Simulation summary

The initial uptake of Mo(C6H6)2 after the inhibitor acetylacetone (enol) (100 Pa; a layer with a one-molecule gap in each cell wherever it stays) on bare TiN(100) versus amorphous SiO₂ with 4.1 OH per nm² (precursor at 10 Pa) was studied in transition-state theory on rev-vdW-DF2//r²SCAN+rVV10 (no better than guessing on published processes) (remark: this method missed its lab check on sticking probabilities; first steps on ideal surfaces, not a film's selectivity; one patch of a glass that a learned potential made; the limits are for a further step that takes 1 s or no time; the slab has a lower form; this approach missed its lab check on selectivity; uptake on SiO2 may be too low; uptake on TiN(100) is rough), where its lower limit of log10 of the uptake rate on TiN(100) over that on SiO₂ at 150 °C equals -15.7, its lower limit of log10 of the uptake rate on TiN(100) over that on SiO₂ at 250 °C equals -12.6, its lower limit of log10 of the uptake rate on TiN(100) over that on SiO₂ at 350 °C equals -10.4, its upper estimate of the log10 relative uptake rate, TiN (100) versus SiO₂, at 150 °C equals -12.3, its upper estimate of the log10 relative uptake rate, TiN (100) versus SiO₂, at 250 °C equals -7.2 and its upper estimate of the log10 relative uptake rate, TiN (100) versus SiO₂, at 350 °C equals -3.7.